## amorphous SiO2 with 4.1 Si-CH3 per nm², F atom (in C5H2F6O2; bonded to C; one of 6 alike) of reacted hexafluoroacetylacetone (enol) (turned into C6H5F6O2 (with CH3 from the slab, on Si)), coverage 0.69 per nm²
HSE06 ΔSCF on r²SCAN+rVV10 geometries results
remark: its lab check passed, but had no case like this; one small patch, and a learned potential made the glass; other products may be lower
F 1s core-level binding energy (CLBE, from the surface's pre-adsorption vacuum level, aligned to one measured peak): 693.17 eV

## an O vacancy near the interface of HfO2 on Si(001), 0.3 Å into the amorphous HfO2 from interface 1, the upper (001) face of Si against HfO2, at a site bonded to 1 Hf + 2 Si
TASK results
remark: one site in one model; one charge is only metastable; a lower structure may be missing; the same calculation in HSE06 missed its lab check
trap energy E_T − E_V for the +2/+1 transition, referenced to the Si valence band: -0.20 eV

## the aqueous cleavage of the Si-N bond of Si(NHSiH3)2(OH)-NHSiH3 (a cluster model of silicon nitride) by OH⁻ with N(CH3)4⁺, 3 further explicit waters, etchant at 1 mol/L, its parts already together, associative path
r²SCAN-D4/SMD//B3LYP-D4 results
remark: this method missed its lab check; in ωB97M-V/SMD it lies below a neighboring minimum, so is no barrier from that side
TS3 free energy vs. free reactants (Si-N bond rupture, 25 °C): 37.9 kJ/mol

## an isolated pair of neutral Ba and Pt atoms, lowest electronic state found, relative to the separate atoms
scalar-relativistic PBE0 results
remark: not checked against measurements
E_int at R = 0.9 Å: 545.5 eV
E_int at R = 1 Å: 338.7 eV
E_int at R = 1.1 Å: 210.9 eV

## reaction HfI* + H* → Hf* + HI* on Si-terminated HfSi(210) (axes b < c < a)
harmonic transition-state theory on rev-vdW-DF2 results
remark: this method missed its lab check on barriers; only an estimate, as no saddle converged
log10(k_f/s⁻¹) at 200 °C, per site at unit coverages: -14.4
log10(k_f/s⁻¹) at 300 °C, per site at unit coverages: -9.6
log10(k_f/s⁻¹) at 400 °C, per site at unit coverages: -6.1
log10 of the reverse rate constant in s⁻¹ at 300 °C, per site at unit coverages: 9.9

## the gas-phase dissociative ionization e⁻ + SiMeF → SiF⁺ + CH3 + 2 e⁻
PBE0-D3(BJ)//ωB97X-D3(BJ) results
remark: not checked against measurements
reaction threshold energy from thermochemistry at 0 K: 10.65 eV

## solid Mo(C16H20)H2 (C16H20 has SMILES CC(C)(c1ccc[cH-]1)C(C)(C)c1ccc[cH-]1), molecular crystal, space group C2/c, Z = 4 in the primitive cell
rev-vdW-DF2 results
remark: this method missed its lab check on differences between like compounds; this functional's sublimation energies depend on the pseudopotentials
electronic sublimation energy (no vibrational corrections): 122.8 kJ/mol
ΔH_sub(298 K) estimated as ΔE_static − 2RT: 117.8 kJ/mol
E(unrelaxed isolated molecule) − E(crystal per molecule): 124.8 kJ/mol
negative of the monomer deformation energy in the crystal (−E_def): -2.0 kJ/mol

## a (111) superlattice of perovskite SrTiO3 and SrHfO3, 1 and 1 cation planes in turn, stress-free, space group P21/c
PBEsol results
remark: not checked against measurements
lowest optical phonon frequency at q = 0 (40-atom cell, no non-analytic correction): 66 cm-1
Gamma-point frequency of the top optical branch (40-atom cell, nonanalytic term omitted): 816 cm-1

## SiCl2I adspecies on the Si termination of TaSi2(10-12)
rev-vdW-DF2 results
net atoms-in-molecules (AIM) charge of the adsorbate: -0.47 e
ΔΦ upon adsorption (1 adsorbate per 1.53 nm²): 0.18 eV
top harmonic vibrational frequency of the adsorbed species: 481 cm-1

## pair of neutral B and Sr atoms in vacuum, pair potential normalized to the Coulomb repulsion of the bare nuclei, lowest electronic state obtained
scalar-relativistic r²SCAN results
remark: not checked against measurements
screening function of the repulsive pair potential at 1.5 Å: 0.00300
screening function of the repulsive pair potential at 1.6 Å: 0.00213
screening function of the repulsive pair potential at 1.8 Å: 0.000821
screening function of the repulsive pair potential at 2 Å: -0.000301
screening function of the repulsive pair potential at 2.2 Å: -0.000979

## rhodium monosilicide (Pnma, #62), Rh excess of 0.2 at.%
r²SCAN + transition-state theory with r²SCAN vibrations results
remark: this method missed its lab check on diffusion in compounds; a lower path may exist
local Arrhenius slope at 300 °C, as an activation energy, of the net-transport (not tracer) diffusivity of Rh in the a direction: 1.51 eV
lg D of Rh parallel to a at 100 °C, mass-transport diffusivity rather than tracer diffusivity, D in cm² s⁻¹: -26.6
lg D of Rh parallel to a at 300 °C, mass-transport diffusivity rather than tracer diffusivity, D in cm² s⁻¹: -19.5
lg D of Rh parallel to a at 400 °C, mass-transport diffusivity rather than tracer diffusivity, D in cm² s⁻¹: -17.5
pre-exponential factor of the net-transport (not tracer) diffusion coefficient of Rh along a: 6e-07 cm²/s
activation volume of the non-tracer, net-transport diffusivity of Rh in the [100] direction: 0.63 atomic volumes

## amorphous mixed oxide of indium, gallium and zinc in the atomic proportions 1:1:2, O atom (bonded to 1 Ga and 3 Zn; 2.82 Å from the defect) at an O vacancy holding one H (charge +1; as H on metal; the missing O was bonded to 2 Ga and 1 Zn; nearest metals Ga at 1.7 Å, Ga at 1.9 Å, Zn at 2.0 Å, In at 3.2 Å and Zn at 3.4 Å)
r2SCAN results
remark: not checked against measurements; a learned potential made the glass; without the cell's charged background, about 0.2 eV higher per unit of positive charge; with the core hole its sign may differ
O 1s binding energy shift in the initial-state approximation, relative to the O mean in the pristine film: 0.31 eV
defect-induced initial-state shift in the O 1s binding energy of the same atom: 0.39 eV

## isolated Pd⁰–Pd⁰ atom pair, lowest electronic state obtained, classical binary collision, repulsive part of the potential only, energy in the centre-of-mass frame
scalar-relativistic r²SCAN results
remark: not checked against measurements
transport cross-section σ_tr at E = 100 eV: 4.90 Å²
transport cross-section σ_tr at E = 300 eV: 3.17 Å²
transport cross-section σ_tr at E = 1000 eV: 1.83 Å²
transport cross-section σ_tr at E = 3000 eV: 1.02 Å²

## gas-phase DEA reaction CF3SH + e⁻ → CF3S⁻ + H, parent molecule: trifluoromethanethiol
PBE0-D3(BJ)//ωB97X-D3(BJ) results
remark: not checked against measurements
reaction threshold energy from thermochemistry at 0 K: 0.53 eV

## Pt single atom + V_S(top) + V_S(bottom), same column, in free-standing 1H-NbS2 monolayer
r²SCAN+rVV10 on rev-vdW-DF2 geometries results
remark: not checked against measurements; leaving the opening costs more; noisy, as this method makes the sheet falsely magnetic
penetration barrier through the sheet from the landing site: 1.21 eV

## otherwise clean GaN(10-10), band of the N-H stretch of NH bonded to three Ga (one mode per cell) at the reacting site before the step H* + H* → H2(g) (at two bonded surface atoms (Ga-H and N-H)), simulation cell of 1.3 nm²
PBEsol results
remark: not checked against measurements; rough, from few k-points
infrared intensity per cell, sum of the two in-plane polarizations: 0.0 km/mol

## Si3Ge:Ga (P-4m2, [Ga] = 7.5×10²⁰ cm⁻³, 6.25% of Ge sites), ordered alloy, periodically repeated neutral dopants, lattice constants fixed at the undoped r2SCAN values, no SOC
r2SCAN results
remark: the same calculation in HSE06 missed its lab check
calculated hole-induced band gap change in the pristine host (jellium model, equal carrier density): 0.016 eV
conductivity effective mass of the undoped host with an equal hole concentration in jellium: 0.345 m0
unscreened free-carrier plasma energy of the dopant-free host under p-type jellium doping to the same carrier concentration: 1.74 eV

## Gd in place of Hf at the head-to-tail 90° domain wall on (011) in polar orthorhombic (Pca21) HfO2, a twin that exchanges b and c, by the operation (a,c,b), charge -1, defect at (0.5, 0.5, 0) of the non-polar parent's cell, one defect per 74 Å² of wall
PBEsol on r²SCAN+rVV10 geometries results
remark: not checked against measurements; the two domains differ here, though by symmetry they shouldn't; the periodic cell distorts the wall's potential step; the wall slides freely from some places; uncorrected for its images' field, which can attract the wall
E_bind (defect–wall, positive when attractive): 0.170 eV

## F-terminated Si(100)-(2×1), one F per dimer atom, etch step (*Si)2(*SiF)Si• + IF5(g) → (*Si)2(*SiF)SiF + IF4(g) (the dangling bond taking F from IF5), cell area 1.18 nm²
rev-vdW-DF2//r²SCAN+rVV10 results
remark: r2SCAN+rVV10 missed its lab check on barriers; semilocal DFT tends to lower or remove radicals' barriers
activation energy E_a, referenced to the adsorbed state: 0.11 eV
energy of the TS referenced to the separated reactants: -0.35 eV
reverse barrier height referenced to the adsorbed products: 1.61 eV
maximum energy climb along the path through desorption, from any state to a later one: 0.11 eV

## cerium-doped ZrO2 in the polar Pca2_1 phase, Ce on 6.25% of cation sites, (111) film, ε_xx = ε_yy = -2%, single SQS cell (Zr30Ce2O64), lowest unconstrained switching pathway found, 32 f.u. switched
r²SCAN+rVV10 results
V/N_cation at the transition state: 34.00 Å^3
calculated energy band gap (at the transition state): 2.48 eV

## monoclinic (P21/c) ZrO2 with uncompensated vacancies on 1.56% of the O sites, clamped to the polar phase's (001) plane at -2% biaxial strain, in its own lowest orientation, Zr32O63 cell
r²SCAN+rVV10 results
mean Zr charge state from Bader partitioning, positive for electron loss: 2.64 e
mean O charge state from Bader partitioning, positive for electron loss: -1.34 e

## gas-phase reaction e + SiHFClBr → SiHFCl + Br⁺ + 2e
ωB97M-V//ωB97X-D3(BJ) results
remark: not checked against measurements
reaction threshold energy from thermochemistry at 0 K: 15.80 eV

## fcc Cu(331) slab with a clean, flat surface, p(1×1) cell
LAK + Boltzmann transport results
remark: the same calculation in r2SCAN missed its lab check
diffuse scattering fraction 1 - p (0 for specular scattering): 0.340
excess resistivity × film thickness per surface, thick-film limit, mean over current directions: 4.34 μΩ cm nm
one surface's contribution to (ρ − ρ_0)d in a thick film with current along [1-10]: 1.48 μΩ cm nm
one surface's contribution to (ρ − ρ_0)d in a thick film with current along [11-6]: 7.19 μΩ cm nm
fraction of drift momentum lost in electron scattering, 1 - p, before relaxation (0 if specular): 0.341
surface-scattering contribution to the resistivity–thickness product per surface, thick-film limit, for fully diffuse scattering (p = 0): 12.75 μΩ cm nm

## gas-phase dissociative electron attachment e⁻ + 4-FC6H4NH2 → C6H6N (SMILES Nc1cc[c]cc1) + F⁻, parent molecule: 4-fluoroaniline
ωB97M-V//ωB97X-D3(BJ) results
remark: not checked against measurements
reaction threshold energy from thermochemistry at 0 K: 2.17 eV